According to r2SCAN+rVV10, O solute at the Mo(110)∥BLG coincidence-lattice interface (lowest-energy site, 1 solute per 1.12 nm², 16:22 surface-cell match, 6.2° rotation, graphene strained -0.1% and -2.6%) (remark: an idealized interface, with no sites tried inside the graphene) has a solute-to-nearest-Mo distance for the O solute of 1.97 Å, a solute-to-nearest-C distance for the O solute of 2.32 Å, a Bader charge of the O solute of -1.14 e and an O solute Voronoi volume of 11.2 Å^3.